First-principles data

Q: What does r²SCAN ΔSCF give for the mean line of the regular Hf atoms 3 to 5.5 Å from the metal in the amorphous HfO2 in a stack of amorphous HfO2 layer between (001)-oriented TiN electrodes with an additional 5.2 oxygen atoms per square nanometre (remark: one small model of the interface; the stack has a lower, rebuilt form; the oxide's binding energies are probably too high)?
A: The difference of the Hf 4f binding energy from that of gaseous HfF4 (the solid's counted from the Fermi level, and the gas's from the vacuum level) is -8.79 eV.